Calculated properties

DD-PBE0 on HSE06 geometries run on 4H-silicon carbide, vacancy-As pair (V_Si–As_Si), 4H polytype, charge -2, spin 1/2, on the quasi-cubic site of Si and the quasi-cubic site of Si, about C1 symmetry, nucleus: C with 3 Si at 1.78 Å, 3.38 Å from the atom with the most spin finished: ¹³C Fermi contact term a = 22.5 MHz, b(¹³C) (where A∥ = a + 2b) = 11.8 MHz, ∫(ρ↑ − ρ↓) dV over the atom's Voronoi cell = 0.125 electrons